Q: What does r2SCAN+D3(BJ) give for Pt2Se3Te (P-3m1) (+2% biaxial strain in the (0001) plane)?
A: The a is 3.899 Å, the c-axis length is 19.76 Å, the D_calc is 9.633 g/cc, the mean nearest-neighbour distance is 2.583 Å, the shortest bond length from Pt to its first coordination sphere is 2.554 Å and the distance from platinum to the furthest atom in its first coordination sphere is 2.663 Å.

Q: What does DFT (PBEsol) give for V2FeAu (P4/mmm)?
A: The mean atomic volume is 13 Å^3/atom.